DFT results

diffusion of the pair of substitutional Cl and a vacancy on Al sites along the coincidence interface of Al3Sc(111) with O-terminated α-quartz SiO2(0001) (3:4 lattice match, 30° rotation, strains of 1.7% and 1.7% in SiO<sub>2</sub>) was studied in r²SCAN (remark: this method missed its lab check; an idealized interface; a lower structure may exist), where its segregation energy from the same defect in bulk Al3Sc (negative if bound) equals -4.73 eV.